| crystal | case | theory | remark | initial-state O 1s core-level shift (CLS) from the mean O binding energy in the defect-free film [eV] | initial-state oxygen 1s core-electron binding energy minus that of the same atom without the defect [eV] |
|---|---|---|---|---|---|
| non-crystalline InGaZnO4 formed by cooling at 3 kelvin per picosecond | O atom (bonded to 1 In, 1 Ga and 1 Zn; 2.95 Å from the defect) at interstitial H (charge -1; as H on metal; nearest metals Zn at 1.5 Å, Ga at 2.5 Å, Ga at 2.7 Å, In at 2.9 Å and Ga at 3.0 Å) | r2SCAN | not checked against measurements; a learned potential made the glass; usually not the lowest form at this charge; includes a lasting rearrangement of the glass; without the cell's charged background, about 0.2 eV higher per unit of positive charge; with the core hole its sign may differ | -0.18 | 0.05 |
| a-In–Ga–Zn–O with cation ratio In:Ga:Zn = 2:1:1 | O atom (bonded to 1 In, 1 Ga and 1 Zn; 3.40 Å from the defect) at an O vacancy holding one H (charge -1; as H on metal; the missing O was bonded to 1 In, 1 Ga and 1 Zn; nearest metals In at 2.2 Å, In at 2.6 Å, Ga at 3.3 Å, Zn at 3.6 Å and Ga at 3.8 Å) | r2SCAN | not checked against measurements; a learned potential made the glass; it may ionize in a larger cell; metals trap two of the electrons, and in HSE06 such forms are almost never as stable as charge +1; includes a lasting rearrangement of the glass; without the cell's charged background, about 0.2 eV higher per unit of positive charge; with the core hole its sign may differ | -0.58 | -0.52 |
| amorphous In-Ga-Zn oxide (In:Ga:Zn = 1:3:2) | O atom (bonded to 1 Ga and 3 Zn; 2.79 Å from the defect) at interstitial H (charge -1; as H on metal; nearest metals Ga at 1.6 Å, Ga at 2.4 Å, Zn at 2.4 Å, Ga at 2.8 Å and Zn at 2.9 Å) | r2SCAN | not checked against measurements; a learned potential made the glass; usually not the lowest form at this charge; includes a lasting rearrangement of the glass; without the cell's charged background, about 0.2 eV higher per unit of positive charge; with the core hole its sign may differ | -0.18 | 0.30 |
| amorphous In-Ga-Zn oxide (In:Ga:Zn = 1:1:4) | O atom (bonded to 1 In, 1 Ga and 2 Zn; 2.87 Å from the defect) at an O vacancy (charge 0; the missing O was bonded to 1 In, 1 Ga and 1 Zn; nearest metals In at 1.1 Å, Zn at 1.8 Å, Ga at 2.9 Å, Zn at 3.1 Å and Zn at 3.3 Å) | r2SCAN | not checked against measurements; a learned potential made the glass; with the core hole its sign may differ | 0.65 | -0.05 |